Simulation summary

Q: What does r2SCAN+rVV10 give for the Nb_5 cluster on α-cristobalite SiO2(101) (2.4 OSiMe3/nm², 2.4 OH/nm²) (lowest heaped or upright form) (remark: may include a change of the surface itself; an atom lies within the surface)?
A: The shortest Nb-Nb distance within the cluster is 2.39 Å, the shortest distance to a surface H atom is 2.16 Å, the net Bader charge on the cluster is 1.52 e, the net Hirshfeld spin moment on the cluster is 0.7 μB and the adhesion energy against the free cluster frozen in this shape (positive if bound) is 2.66 eV.

Q: What does r2SCAN+rVV10 give for a supported Nb_6 cluster on a graphene sheet (lowest heaped or upright form)?
A: The shortest Nb-Nb distance within the cluster is 2.27 Å, the shortest distance to a surface C atom is 2.35 Å, the net Bader charge on the cluster is 1.97 e, the net Hirshfeld spin moment on the cluster is 0.4 μB and the adhesion energy against the free cluster frozen in this shape (positive if bound) is 4.70 eV.

Task: estimate the r2SCAN+rVV10 result for Nb_3 cluster adsorbed on Ir(111) (lowest flat-lying form).
Answer: shortest Nb-Nb distance within the cluster 3.12 Å, shortest distance to a surface Ir atom 2.40 Å, net Bader charge on the cluster 2.79 e, net Hirshfeld spin moment on the cluster 0.0 μB and adhesion energy against the free cluster frozen in this shape (positive if bound) 16.45 eV

Q: What does r2SCAN+rVV10 give for 3-atom Nb nanocluster on bare Si-Co-Si-terminated CoSi2(111) (lowest flat-lying form)?
A: The shortest Nb-Nb distance within the cluster is 3.00 Å, the shortest distance to a surface Si atom is 2.48 Å, the net Bader charge on the cluster is 2.38 e, the net Hirshfeld spin moment on the cluster is 0.0 μB and the adhesion energy against the free cluster frozen in this shape (positive if bound) is 15.84 eV.

Task: estimate the r2SCAN+rVV10 result for Nb_2 cluster on clean NiSi(010), Miller index in the Pnma setting (b = shortest axis) (lowest form found, including any reaction with the surface) (remark: it reacts with the surface, and a lower structure may well be missing; the thin slab distorts; the surface is metastable, as it has a lower form).
Answer: shortest Nb-Nb distance within the cluster 2.88 Å, shortest distance to a surface Ni atom 2.51 Å, net Bader charge on the cluster 1.84 e, net Hirshfeld spin moment on the cluster 0.0 μB and adhesion energy against the free cluster frozen in this shape (positive if bound) 11.75 eV